Within r²SCAN, WAu$_3$ (Pmmm, orthorhombic) is found to have a formation enthalpy of 0.39 eV/atom. Within HSE06, Li$_4$CuNI$_2$ (Immm, orthorhombic) is found to have a lowest zone-centre optic mode frequency (negative when imaginary) of 55.08 cm⁻¹. Within HSE06, HfCuIn (P6$_3$mc, hexagonal) is found to have an atomic volume of 18.8 Å^3/atom. RuNiCuAl$_3$ (P4mm, tetragonal) was studied in r²SCAN, where its room-temperature resistivity equals 12.7 micro-ohm cm. Within PBEsol, Pb4Cd2SeS3Te2 (Cm) is found to have a formation enthalpy of -0.45 eV/atom. Within WC, In$_2$TiF$_6$ (C2/m, monoclinic) (remark: doubtful: it includes the strain energy of another functional's geometry) is found to have a formation enthalpy of -2.62 eV/atom. Within HSE06, Li$_2$BaSiO$_4$ (lithium barium orthosilicate) (I$\bar{4}$2m, tetragonal) is found to have a calculated energy band gap of 6.38 eV. Within PBEsol, AgCuZnSnTe$_4$ (I$\bar{4}$, tetragonal) is found to have a C$_{44}$ of 25.39 GPa, a Hill-averaged Poisson ratio of 0.338, a polycrystalline P-wave velocity of 3.488 km s⁻¹, a transverse wave speed c$_T$ in a polycrystalline solid of 1.724 km s⁻¹ and a θ$_D$ from elastic constants of 186.4 K.